First-principles data

isolated neutral C–Bi atom pair, lowest-lying state found, classical elastic scattering, repulsive part of the interaction, vs. relative kinetic energy; scalar-relativistic MP2 (remark: not checked against measurements); momentum-transfer cross section (at 100 eV) 3.12 Å²; momentum-transfer cross section (at 300 eV) 1.83 Å²; momentum-transfer cross section (at 1000 eV) 0.901 Å²; momentum-transfer cross section (at 3000 eV) 0.415 Å²
rutile O2Sn, substitutional silver on the tin site, using elemental reference phases for the atomic chemical potentials; rev-vdW-DF2 with HSE06 band edges (remark: not checked against measurements); formation energy with Fermi level in mid gap 6.68 eV; most stable charge with Fermi level in mid gap 0.00 e
an isolated pair of neutral Ne and Ta atoms, lowest electronic state found, relative to the separate atoms; scalar-relativistic PBE0 (remark: not checked against measurements); interaction energy (0.25 Å apart) 6976.7 eV; interaction energy (0.3 Å apart) 4489.0 eV; interaction energy (0.35 Å apart) 2974.2 eV; interaction energy (0.4 Å apart) 2048.7 eV; interaction energy (0.45 Å apart) 1458.0 eV; interaction energy (0.5 Å apart) 1060.0 eV
reaction Ti(CH3CH(CH3)O)(NH2)* → Ti(CH3CH(CH3)O)* + NH2* on N/Ti-terminated TiN(100); harmonic transition-state theory on optB88-vdW//rev-vdW-DF2 (remark: the same calculation in rev-vdW-DF2 missed its lab check on barriers); log10 of the forward rate constant in s⁻¹ (200 °C) -9.8; log10 of the forward rate constant in s⁻¹ (300 °C) -5.9; log10 of the forward rate constant in s⁻¹ (400 °C) -3.1; log10 of the backward rate constant in s⁻¹ (300 °C, per site at unit coverages) 10.5
non-crystalline InGaZnO4, O atom (of a hydroxyl; neighbours Zn at 2.02 Å (which has 5 O), Zn at 2.08 Å (4 O), In at 2.39 Å (6 O); H at 0.979 Å; 0.98 Å from the defect) at interstitial H (charge +1; as a hydroxyl; nearest metals Zn at 2.4 Å, Zn at 2.5 Å, Zn at 2.5 Å, In at 2.7 Å and Ga at 2.9 Å); r2SCAN with half a core hole (remark: such values missed their lab check; a learned potential made the glass); shift of the onset of the O K-edge absorption (relative to the same atom without the defect) 2.18 eV; shift of the centroid of the O K-edge absorption (relative to the same atom without the defect) 1.35 eV
dissociation of adsorbed AlH3F into adsorbed AlH3 and F on the Al/Rh-terminated RhAl(110) surface; RPBE//rev-vdW-DF2 (remark: this method puts whole depositions too far uphill); reaction energy (each species adsorbed separately) 0.90 eV
elementary reaction chain-C6* → CCCCC* + C* over Ru(10-15), chain-C6: a chain of bare carbon atoms; RPBE//rev-vdW-DF2 (remark: not checked against measurements); reaction energy (each species adsorbed separately) -0.04 eV
amorphous oxide with a metal composition of In:Ga:Zn = 3:1:1, O atom (bonded to 4 In at 2.09 to 2.40 Å), pristine, quenched model 4; HSE06 on r2SCAN geometries (remark: such values missed their lab check; a learned potential made the glass); quadrupole coupling C_Q of ¹⁷O 2.67 MHz
encounter complex of TaBr5 and SiF2 preceding the gas-phase insertion that yields Ta(SiBrF2)Br4, S = 0; PW6B95-D3(BJ)//ωB97X-D3(BJ) (remark: not checked against measurements); enthalpy at 298 K relative to the separated reactants -45.2 kJ/mol
trimethylsilylated α-cristobalite SiO2(101) (2.4 OSiMe3/nm², 2.4 OH/nm²), O atom (in C2H4O2; bonded to H and C) of reacted acetic acid (turned into C3H7O2 (with CH3 from the slab, on Si)), adsorption density 0.61 nm⁻²; HSE06 ΔSCF on r2SCAN+rVV10 geometries (remark: not checked against measurements; one of several forms of this termination; other products may be lower); core-level O 1s binding-energy shift (relative to O bonded to H and C in gaseous AcOH) -2.61 eV
clean InN(10-10), reaction SiH4(g) → SiH3* + H* (dissociative adsorption; SiH3 goes to the N atom and H to the In atom) at two bonded surface atoms (bare In and bare N), 1.61 nm² cell; transition-state theory on r2SCAN+rVV10 (remark: this method missed its lab check on barriers); log10 of the rate of crossing the barrier in s⁻¹ (from the gas at 1 Torr, per free site, 400 °C) 4.5; log10 of the rate of crossing the barrier in s⁻¹ (from the gas at 1 Torr, per free site, 550 °C) 4.3; log10 of the rate of crossing the barrier in s⁻¹ (from the gas at 1 Torr, per free site, 700 °C) 4.2; log10 of the rate constant of crossing the barrier in s⁻¹ (from the adsorbed state, 400 °C) 10.8; log10 of the rate constant of crossing the barrier in s⁻¹ (from the adsorbed state, 550 °C) 11.0; log10 of the rate constant of crossing the barrier in s⁻¹ (from the adsorbed state, 700 °C) 11.2
amorphous HfO2 with 6.7 F per nm², etch step *HfF5 + *O + HF(g) + H2O(g) → *HfF5-F + *O-H + H2O(g) (HF splitting its H-F bond over HfF5 and O, with H2O as the proton's relay), at a site where one Hf atom starts bonded to F at 1.89, F at 2.06, F at 2.09, F at 2.15, F at 2.16, O at 1.96 Å, 1.19 nm² cell; rev-vdW-DF2//r2SCAN+rVV10 (remark: not checked against measurements; one patch of a glass that a learned potential made; one site of one small amorphous model; the surface is metastable, as it has a lower form); co-adsorption energy of both molecules before reaction (negative if bound) -1.73 eV; reaction energy (from the separated reactants to the separated products) -0.44 eV; reaction energy (from the separated reactants to the separated products, at the best site found) -0.67 eV; reaction energy (from the separated reactants to the adsorbed products, before desorption) -1.39 eV